Computed values

BaPd3Te2 (C2/m) by r2SCAN meta-GGA => interband ε2 (3 eV) 8.7, interband ε2 (5 eV) 6.4